Crystal; Case; Method; Remark; Outward kinetic energy of escaped fluorine (estimated, 8.492 eV recoil) [eV]; Outward kinetic energy of escaped fluorine (estimated, 10.26 eV recoil) [eV]
initially clean Al(110) with 8.9 F atoms added per nm²; recoil ejection of F from the surface, outward normal impulse on an outermost fluorine atom bound to 1 surface aluminum atom, 0.90 nm² simulation cell at 0 K; r2SCAN molecular dynamics; not checked against measurements; 0.18; 2.34